formula & space group & system & functional & calculated band gap [eV] & experiment \\
\hline
FeB-type TiSi & Pnma & +4.5% shear strain between [001] and [010] & r²SCAN & 0.00 & unstrained TiSi (Pnma): band gap = 0 eV (metallic, no gap) \\
trigonal V₃S₂Te₄ & P3m1 & spins ferromagnetic & LDA & 0.00 & - \\
trigonal IrCo₂Si₂ & P3m1 & - & GGA-PBEsol & 0.00 & - \\
cubic VSrO₃ & Pm-3m & +6.75% shear strain between [110] and [001] & rMS-RPBEl & 0.00 & - \\
Na3AsS4 & Pmn21 & - & GGA-PBEsol & 2.20 & - \\
tetragonal FePd₂Ni & P4/mmm & +2% biaxial strain in the (001) plane & HSE & 0.00 & - \\
C5H4N2O2 & P21/m & -2% uniaxial strain along [010] & HSE06+D3 & 4.38 & - \\
Rb2CdGeSe4 & I-4 & I-4 order with 33% unlike pairs & GW (G0W0 from r2SCAN) & 1.95 & - \\